hydroxylated monoclinic HfO2(-111), with 2.3 terminal OH and 2.3 bridging OH per nm², surface Hf atom (bonded to 6 O, and to N of the adsorbate; 1.8 Å below the adsorbate-free surface's top heavy atom) beside intact adsorbed HNEtMe, coverage 0.76 per nm²
functional: r2SCAN ΔSCF on r2SCAN+rVV10 geometries
remark: its lab check passed, but had no case like this; its calibration, in a metal, may not carry over; less sure for a transition metal in a compound
core-level Hf 4f7/2 binding energy (from the vacuum level of the adsorbate-free surface, calibrated to one measured line): 21.47 eV